1. amorphous Zn49Si30In21 oxide: r2SCAN with HSE06's shift (remark: a learned potential made the glass) index of refraction (n) for 633 nm light 1.837
2. amorphous In54Ga37Hf9 oxide: r2SCAN with HSE06's shift (remark: a learned potential made the glass) index of refraction (n) for 633 nm light 2.039
3. melt-quenched amorphous (Ga2O3)0.32(In2O3)0.242(GeO2)0.234(SnO2)0.203: r2SCAN with HSE06's shift (remark: a learned potential made the glass) index of refraction (n) for 633 nm light 1.972
4. melt-quenched amorphous In2O3–MgO (63.9 mol% In2O3, 36.1 mol% MgO): r2SCAN with HSE06's shift (remark: a learned potential made the glass) index of refraction (n) for 633 nm light 2.086
5. melt-quenched amorphous (In2O3)0.439(SiO2)0.288(MgO)0.273: r2SCAN with HSE06's shift (remark: a learned potential made the glass) index of refraction (n) for 633 nm light 1.906
6. melt-quenched amorphous (SiO2)0.707(La2O3)0.22(ZnO)0.073: r2SCAN with HSE06's shift (remark: a learned potential made the glass) index of refraction (n) for 633 nm light 1.749
7. melt-quenched amorphous (In2O3)0.418(ZnO)0.312(SiO2)0.27: r2SCAN with HSE06's shift (remark: a learned potential made the glass) index of refraction (n) for 633 nm light 1.980
8. amorphous Si47Al25Zn16La12 oxide: r2SCAN with HSE06's shift (remark: a learned potential made the glass) index of refraction (n) for 633 nm light 1.649
9. melt-quenched amorphous (In2O3)0.449(ZnO)0.435(GeO2)0.116: r2SCAN with HSE06's shift (remark: a learned potential made the glass) index of refraction (n) for 633 nm light 2.104
10. melt-quenched amorphous (SnO2)0.558(Ga2O3)0.212(ZnO)0.23: r2SCAN with HSE06's shift (remark: a learned potential made the glass) index of refraction (n) for 633 nm light 2.016
11. melt-quenched amorphous (SnO2)0.7(ZnO)0.25(SiO2)0.05: r2SCAN with HSE06's shift (remark: a learned potential made the glass) index of refraction (n) for 633 nm light 2.040
12. melt-quenched amorphous In2O3–Al2O3 (63 mol% In2O3, 37 mol% Al2O3): r2SCAN with HSE06's shift (remark: a learned potential made the glass) index of refraction (n) for 633 nm light 1.955
13. melt-quenched amorphous (In2O3)0.274(ZnO)0.382(GeO2)0.178(SnO2)0.166: r2SCAN with HSE06's shift (remark: a learned potential made the glass) index of refraction (n) for 633 nm light 2.044
14. amorphous Zn65Hf30Ga5 oxide: r2SCAN with HSE06's shift (remark: a learned potential made the glass) index of refraction (n) for 633 nm light 2.024
15. amorphous Sn$_{0.37}$Zn$_{0.33}$Si$_{0.3}$O$_{1.67}$: r2SCAN with HSE06's shift (remark: a learned potential made the glass) index of refraction (n) for 633 nm light 1.845
16. amorphous Zn61Sn39 oxide: r2SCAN with HSE06's shift (remark: a learned potential made the glass) index of refraction (n) for 633 nm light 2.073
17. amorphous Ga$_{0.54}$Sn$_{0.46}$O$_{1.73}$: r2SCAN with HSE06's shift (remark: a learned potential made the glass) index of refraction (n) for 633 nm light 2.006
18. melt-quenched amorphous In2O3–Al2O3 (68 mol% In2O3, 32 mol% Al2O3): r2SCAN with HSE06's shift (remark: a learned potential made the glass) index of refraction (n) for 633 nm light 1.972
19. melt-quenched amorphous Si0.59Sr0.24La0.17O0.94N0.49: r2SCAN with HSE06's shift (remark: a learned potential made the glass) index of refraction (n) for 633 nm light 1.838
20. amorphous Ga55Hf29Sn16 oxide: r2SCAN with HSE06's shift (remark: a learned potential made the glass) index of refraction (n) for 633 nm light 1.984
21. amorphous Zn50Ge26In13Sn11 oxide: r2SCAN with HSE06's shift (remark: a learned potential made the glass) index of refraction (n) for 633 nm light 1.959
22. melt-quenched amorphous (In2O3)0.482(Ga2O3)0.336(GeO2)0.182: r2SCAN with HSE06's shift (remark: a learned potential made the glass) index of refraction (n) for 633 nm light 2.009
23. melt-quenched amorphous In2O3–SnO2 (44.9 mol% In2O3, 55.1 mol% SnO2): r2SCAN with HSE06's shift (remark: a learned potential made the glass) index of refraction (n) for 633 nm light 2.124
24. melt-quenched amorphous H34N12Si54 (density 2.168 g/cm³): r2SCAN with HSE06's shift (remark: a learned potential made the glass; this method failed a lab check: refractive index) index of refraction (n) for 633 nm light 3.130
25. melt-quenched amorphous (ZnO)0.49(SiO2)0.29(SnO2)0.22: r2SCAN with HSE06's shift (remark: a learned potential made the glass) index of refraction (n) for 633 nm light 1.831
26. melt-quenched amorphous (Ga2O3)0.222(In2O3)0.167(SnO2)0.333(ZnO)0.278: r2SCAN with HSE06's shift (remark: a learned potential made the glass) index of refraction (n) for 633 nm light 2.023
27. melt-quenched amorphous In2O3–Ga2O3–GeO2 (75.9 mol% In2O3, 9.3 mol% Ga2O3, 14.8 mol% GeO2): r2SCAN with HSE06's shift (remark: a learned potential made the glass) index of refraction (n) for 633 nm light 2.091
28. melt-quenched amorphous Si0.59B0.23La0.18O0.74N0.71: r2SCAN with HSE06's shift (remark: a learned potential made the glass) index of refraction (n) for 633 nm light 1.860
29. melt-quenched amorphous (In2O3)0.504(Al2O3)0.265(ZrO2)0.23: r2SCAN with HSE06's shift (remark: a learned potential made the glass) index of refraction (n) for 633 nm light 1.987
30. melt-quenched amorphous In2O3–SnO2–Ga2O3 (62.9 mol% In2O3, 27.6 mol% SnO2, 9.5 mol% Ga2O3): r2SCAN with HSE06's shift (remark: a learned potential made the glass) index of refraction (n) for 633 nm light 2.125
31. melt-quenched amorphous In2O3–ZnO–GeO2 (69.5 mol% In2O3, 18.6 mol% ZnO, 11.9 mol% GeO2): r2SCAN with HSE06's shift (remark: a learned potential made the glass) index of refraction (n) for 633 nm light 2.141
32. melt-quenched amorphous (Ga2O3)0.198(SiO2)0.359(SnO2)0.251(MgO)0.192: r2SCAN with HSE06's shift (remark: a learned potential made the glass) index of refraction (n) for 633 nm light 1.748